{"compound": "perovskite SrTiO3 with 1 La for Sr and 1 Al for Ti in 4 formula units", "system": "lowest arrangement found, (001) film at 0% biaxial strain, space group P1, pseudocubic axes a ≤ b", "method": "PBEsol", "remark": "not checked against measurements; for one orientation of the dopants; omits the quantum motion that keeps real SrTiO3 non-polar; includes local shifts around the defects", "mean polar displacement Δ_Ti along a [Å]": 0.004, "average polar shift of Ti in the b direction [Å]": 0.028, "average polar displacement of Ti along c [Å]": 0.005}
{"compound": "perovskite BaTiO3", "system": "(110) film at +2% biaxial strain, space group Cm, pseudocubic axes a ≤ b", "method": "r²SCAN+rVV10", "remark": "not checked against measurements", "mean polar displacement Δ_Ti along a [Å]": 0.125, "average polar shift of Ti in the b direction [Å]": 0.124, "average polar displacement of Ti along c [Å]": 0.156}
{"compound": "rutile cell of 12 TiO2 formula units with 1 Ti replaced with Be and 1 O atom removed", "system": "lowest arrangement found, stress-free, space group P1, the ideal rutile cell's axes a ≤ b", "method": "r²SCAN+rVV10", "remark": "not checked against measurements; undoped rutile TiO2 comes out much too soft; includes local shifts around the defects", "mean polar displacement Δ_Ti along a [Å]": 0.004, "average polar shift of Ti in the b direction [Å]": 0.002, "average polar displacement of Ti along c [Å]": 0.056}
{"compound": "anatase TiO2 with 5 Ti replaced by Ge in a supercell of 8 formula units", "system": "one quasi-random cell, stress-free, space group P2, the ideal anatase cell's axes a ≤ b", "method": "r²SCAN+rVV10", "remark": "not checked against measurements; includes local shifts around the defects", "mean polar displacement Δ_Ti along a [Å]": 0.001, "average polar shift of Ti in the b direction [Å]": 0.001, "average polar displacement of Ti along c [Å]": 0.000, "ionic dipole moment per unit volume from formal charges [μC/cm2]": 0.0}